First-principles data

- SrAcCu2Sb2 [P-3m1]: r2SCAN meta-GGA ρ 7.15 g/cm^3, decomposition energy ΔE_d (compound minus competing phases) 69 meV/atom, cohesion energy 3.89 eV/atom, density of states at the Fermi level 0.36 per eV per atom
- K4ZrSe4 [P-43m]: r2SCAN meta-GGA ρ 3.04 g/cm^3, decomposition energy ΔE_d (compound minus competing phases) 80 meV/atom, cohesion energy 3.59 eV/atom